Calculated properties

gas-phase dissociative electron attachment e⁻ + ScPhCl2 → ScCl2 + Ph⁻ by r²SCAN-D4//ωB97X-D3(BJ) (remark: not checked against measurements) => thermodynamic threshold energy at 0 K 2.53 eV
β-Ga2O3 (C2/m), Tc on Ga's site, charge +1, spin 3/2, on the Ga site with 6 O at a mean 2.00 Å, about Cs symmetry, nucleus: Ga with 6 O at 1.91 to 2.13 Å, 3.14 Å from the atom with the most spin, mean of 2 alike by r²SCAN on HSE06 geometries => e²qQ/h for ⁶⁹Ga 11.2 MHz, net unpaired spin inside the atomic Voronoi polyhedron 0.007 electrons
gaseous Re(CH3N(CH3)NH)Cl4 by PBE0-D3(BJ)//ωB97X-D3(BJ) (remark: the singlet is spin-contaminated, so the true gap may be twice this; strong spin-orbit coupling is left out) => spin-state splitting (singlet minus triplet) 42.2 kJ/mol
4H-SiC (P63mc), Mo on Si's site, 4H polytype, charge +1, spin 1/2, on the quasi-cubic site of Si, about Cs symmetry, nucleus: Mo with 4 C at 1.97 to 2.01 Å, part of the defect and with the most spin by r²SCAN on HSE06 geometries => net unpaired spin inside the atomic Voronoi polyhedron 0.765 electrons
an extra Ag atom in organosilicate glass (SiCOH) with two methyl groups to three Si, charge -1, mean over cells' lowest sites by r²SCAN (remark: the glass is a bond-switching model) => electrons lost by Ag according to Bader charge analysis 0.11 e, net spin magnetization 0.0 μ_B
Ta(CH3)3Cl2 adsorbed on Si-terminated TaSi2(10-12) precovered with 13.8 H per nm², 1.53 nm² cell by r²SCAN+rVV10//rev-vdW-DF2 (remark: the same calculation in rev-vdW-DF2 missed its lab check on clean surfaces) => binding energy to the surface (negative if bound) -0.62 eV
a free-standing (001) film of 6 cation layers cut from polar orthorhombic (Pca21) ZrO2, polar axis c, with 1 H2O taken up on each face and 1 × (H⁺ taken off on the positive face and H⁺ added on the negative face) per 27 Å² cell by one-shot HSE06 on r²SCAN+rVV10 orbitals and geometries (remark: not checked against measurements; rough, as the bare film leaves this phase) => H2O adsorption energy per cell relative to the bare film (negative = favorable) -1.980 eV
thermal ALD of CuAl2 on Al/Cu-terminated θ-CuAl2(101) from Cu(hfac)(vtms), then AlH(CH3)2, doses: 10 Pa for 2 s then 100 Pa for 10 s, with 5 s purges, hfac: hexafluoroacetylacetonate, vtms: vinyltrimethylsilane, SiC5H12 by a mean-field microkinetic model on optB88-vdW//rev-vdW-DF2 (worse than guessing on published processes) (remark: this model missed its lab check; the precursor already loosens a ligand as it lands; the model has no sink for the precursor's carbon, so any that stays limits growth; saturation is unsure, as dense layers rebuild the surface; the cycles deposit an excess of the co-reactant's metal, with solid Al2O3 favoured; the co-reactant alone keeps depositing its own metal) => net areal density of Al atoms added per cycle at 200 °C 3700 atoms/nm², net areal density of Cu atoms added per cycle at 200 °C 0.0062 atoms/nm², net areal density of Al atoms added per cycle at 400 °C 1.7e+06 atoms/nm², net areal density of Cu atoms added per cycle at 400 °C 0.00 atoms/nm²
OH-terminated α-cristobalite SiO2(101) with 4.9 single Si-OH groups per nm², band of the antisymmetric Si-O stretch of O bonded to two Si (one mode per cell) at the reacting site before the step O-SiMe3* + HfCl4 → O-HfCl3* + SiMe3Cl (earlier: SiMe3(NMe2) binds at O-H and loses NMe2 as HNMe2), 1.6 nm² cell by PBEsol (remark: not checked against measurements) => infrared band strength per cell for out-of-plane polarisation 350 km/mol
Pt(MeCp)Me3 adsorbed on amorphous HfO2 with 6.7 F per nm², coverage 0.84 per nm², intact by r²SCAN+rVV10 (remark: one small patch, and a learned potential made the glass; the surface is metastable, as it has a lower form) => length of the shortest adsorbate-to-surface C-Hf bond 2.94 Å, largest adsorption-induced change in Pt-C bond length 0.045 Å, largest change in C-C bond length on adsorption 0.020 Å
rhombohedral LaAlO3, V_La-N_O associate, in its lowest form at each charge by HSE06 (remark: its two charges lie on unlike sites or axes; not checked against measurements) => (+/3-) thermodynamic transition level above the valence band edge 2.02 eV
TiN (Fm-3m), free-standing 5.08 nm thick (100) film, 24 atomic layers by PBEsol on rescaled r²SCAN geometries (remark: this method missed its lab check on elements' work functions) => WF 2.97 eV
GaSb (F-43m), in shear on (110) along [1-10], other stresses relaxed by r²SCAN => deformation energy (21% strain in shear) 90.8 meV per atom, deformation energy (24.5% strain in shear) 119.5 meV per atom, deformation energy (28% strain in shear) 149.8 meV per atom, deformation energy (31.5% strain in shear) 181.0 meV per atom, deformation energy (35% strain in shear) 212.1 meV per atom, deformation energy (38.5% strain in shear) 243.6 meV per atom
the reaction cyclo[C(CH3)CH2CH2CH2CH2]* → cyclo[C(CH3)CH2CH2CH2CH]* + H* on Sc/Si-terminated ScSi(010) (axes c < a < b) by optB88-vdW//rev-vdW-DF2 (remark: not checked against measurements) => reaction energy E_rxn, non-interacting separate adsorbates 0.17 eV
Ta(CH3O)3N* + CH3OH* formation from Ta(CH3OH)(CH3O)3N* on the (10-11) plane of ε-TaN with a terminating N layer by harmonic transition-state theory on optB88-vdW//rev-vdW-DF2 (remark: the same calculation in rev-vdW-DF2 missed its lab check on barriers) => decadic logarithm of the forward rate coefficient in s⁻¹ at 200 °C 11.8, decadic logarithm of the forward rate coefficient in s⁻¹ at 300 °C 12.3, decadic logarithm of the forward rate coefficient in s⁻¹ at 400 °C 12.6, log10 of the reverse rate coefficient in s⁻¹ per surface site at 300 °C, for unit coverages of the reacting species 4.0
bare InAs(110), etch step COF2(g) → COF (on 1 As) + F (on 1 In) (COF2 breaking its C-F bond), 1.57 nm² cell by ωB97M-V//r²SCAN+rVV10 (remark: not checked against measurements; a higher saddle may lie on the way; the path starts from an adduct; the saddle covers only a later part of the step; the saddle covers only part of the step) => reverse activation energy 1.20 eV
an SnS-type monolayer of GeSe, at +4% strain along the armchair axis with the other axis held, in a form that is relaxed from a start with the two planes slid opposite ways, and the metals close together between the chalcogens, on the polar form's lattice by PBEsol (remark: not checked against measurements) => total-energy difference E − E(polar) 36.46 meV per 4-atom cell
intralayer Nb interstitial in free-standing monolayer 2H-MoS2 by dielectric-dependent range-separated hybrid r²SCAN (remark: the same atoms are lower as another defect; such values missed their lab check) => (2+/+) thermodynamic transition level above the valence band edge -0.12 eV, (2+/+) thermodynamic transition level below the conduction band edge 2.87 eV, (+2/+1) charge transition level relative to the vacuum level -6.78 eV, (+/0) thermodynamic transition level above the valence band edge 0.72 eV, (+/0) thermodynamic transition level below the conduction band edge 2.03 eV, (+1/0) charge transition level relative to the vacuum level -5.94 eV
adsorbate-free InP(110), etch step *PH2 + *PH → *P + PH3(g) (PH3 forming from PH2 and a neighbouring PH; once the site has reacted with 3 HBr), 1.47 nm² cell by r²SCAN+rVV10 (remark: not checked against measurements; other bonds change too; the initial surface may have a lower form; the reference surface relaxed to a lower form) => ΔE_r for forming the separated products 1.76 eV, reaction energy to separated products at the most favorable site found 1.02 eV
substitutional Cl on the Ni site at the coincidence-site-lattice interface between Si-terminated NiSi2(111) and N-terminated TiN(111), most stable site, one solute atom per 0.88 nm², matched at 7:12 surface cells, rotated by 10.9°, TiN strained by -2.8% and -2.8% by r²SCAN (remark: an idealized interface, with no sites tried inside the TiN) => d_min(Cl-Si) at the Cl solute 2.33 Å, d_min(Cl-N) at the Cl solute 2.92 Å, q_Bader of the Cl solute -0.79 e, V_Voronoi of the Cl solute 19.4 Å³
the reaction Ir(hfac)(CO)2(g) + 2 HCOOH(g) → Ir(s) + CF3CHO(g) + 7 CO(g) + 1/2 H2(g) + 3 HF(g), hfac: hexafluoroacetylacetonate by RPBE//rev-vdW-DF2 (remark: this method missed its lab check, putting depositions too far uphill) => reaction energy (electronic) 4.49 eV, ΔG at 200 °C with each gas at 1 bar -2.51 eV, ΔG at 300 °C with each gas at 1 bar -3.81 eV, ΔG at 400 °C with each gas at 1 bar -5.11 eV
bare rutile GeO2(110), ordered monolayer of the phosphonic acid C12H27O3P (R-PO(OH)2 → RPO3H* + H*, R = dodecyl, H* on a surface anion), 4.2 molecules per nm², 3 per cell by optB88-vdW on rev-vdW-DF2 geometries (remark: this kind of calculation missed its lab check; sensitive to the slab's thickness; such changes were mostly too negative; not every molecule is bonded to the surface; a proton has passed between the heads, so the equation gives their average form) => coating-induced vacuum level shift without band bending -2.05 eV
NiSi2 (Fm-3m), Fe_Ni defect by r²SCAN (remark: not checked against measurements) => defect formation energy of dissolved Fe, chemical potentials fixed by bulk Fe and bulk Ni -0.45 eV
the reaction Co(CH2CHCH2)(CO)3* → Co(CO)3* + CH2CHCH2* on Co/Si-terminated CoSi(100) precovered with 2.6 CH2CHCH2 per nm², 1.56 nm² cell by optB88-vdW//rev-vdW-DF2 (remark: the same calculation in rev-vdW-DF2 missed its lab check on clean surfaces' barriers) => activation energy from the adsorbed reactant 1.12 eV, E_TS(covered) − E_TS(clean), both relative to the gas phase 0.42 eV